First-principles data

Compound, Symmetry, Functional, Result
LiBSe2, I-42d, DFT-PBE, atomic volume 18.0 Å³/atom
LuCu4Ag, F-43m, DFT (r2SCAN), atomic volume 14.4 Å³/atom
Cu4CrBr7, F-43m, r²SCAN+U, modulus of rigidity 10 GPa; tensile modulus 27 GPa
LuYAg2Se4, R-3m, r²SCAN+rVV10, calculated Eg 1.82 eV
MnCrCl4, P21212, r²SCAN+U, largest atomic magnetic moment 4.45 μ_B; Js 0.00 T; E(lowest non-FM order) − E(FM) -16.7 meV per magnetic atom
As3PO2S4, P21/m, r²SCAN+D4, atomic volume 22.7 Å³/atom
TlInF6, R-3, hybrid DFT (HSE06), calculated Eg 4.76 eV
Cu2ZnTiS4, I-4, r²SCAN with spin-orbit coupling, r2SCAN spin splitting at the valence band maximum 23 meV; spin splitting at the bottom of the conduction band with the r2SCAN meta-GGA 0.000 meV; Rashba coupling strength αR at the bottom of the conduction band in r2SCAN 0.01 eV Å; valley splitting Δv of the valence band edge at the r²SCAN level 23 meV
Ge3B4O8S4, P1, DFT-PBE, density ρ 1.64 g/cm3; cohesive energy Ec 5.46 eV/atom
SbTeI, C2/m, r²SCAN with spin-orbit coupling, r2SCAN spin splitting at the valence band maximum 0.000 meV; r2SCAN Rashba coefficient αR at the valence band maximum 0.00 eV Å; spin splitting at the bottom of the conduction band with the r2SCAN meta-GGA 0.000 meV; Rashba coupling strength αR at the bottom of the conduction band in r2SCAN 0.00 eV Å; valley splitting Δv of the valence band edge at the r²SCAN level 0.000 meV
Cu2AuAl, P4/nmm, DFT (r2SCAN), E_form -0.23 eV/atom
CsCuSe, Cmcm, hybrid DFT (HSE06), calculated smallest direct gap 2.91 eV